- alpha-Al2O3 (R-3c), Cl on O's site next to Hf on Al's site: hybrid DFT (HSE06) (remark: the host may rearrange around Cl_O–Hf_Al(-3); some electrons of Cl_O–Hf_Al(-3) may be the host's own; a lower state of Cl_O–Hf_Al(-3) may be missing; shallow levels aren't counted) lowest stable charge -3 e
- quartz-type GeO2, (Va_{O} + Va_{O}) complex: hybrid DFT (HSE06) (remark: shallow levels aren't counted) lowest stable charge -2 e
- rhombohedral LaAlO3, (Ca_{La} + Ca_{La}) complex: hybrid DFT (HSE06) (remark: shallow levels aren't counted) lowest stable charge -2 e